Simulation summary

- bare TiN(100), reaction [C5H7O2]* + Ru(cymene)(chd) → [C5H7O2]Ru(cymene)* + chd (Ru(cymene)(chd) = (1,3-cyclohexadiene)(p-cymene)ruthenium) at a full inhibitor layer of acetylacetone (enol) (bound by Hacac → C5H7O2* + ½ H2; 3.4 per nm²), less one molecule per cell,, 1.78 nm² cell, gas at 10 Pa: transition-state theory on optB88-vdW//r2SCAN+rVV10 (remark: not checked against measurements; a higher saddle may lie on the way; a spectator ligand has slipped on or left its metal; from a constrained structure, not a true saddle; its electronic state is in doubt; with estimated vibrations) log10 of the net rate per site in s⁻¹, ignoring competing reactions (150 °C) -26.1, log10 of the net rate per site in s⁻¹, ignoring competing reactions (250 °C) -21.6, log10 of the net rate per site in s⁻¹, ignoring competing reactions (350 °C) -18.5